Computed values

We ran r²SCAN on Ag₂Cu (P3m1) and found that its a is 2.826 Å and its c is 20.15 Å.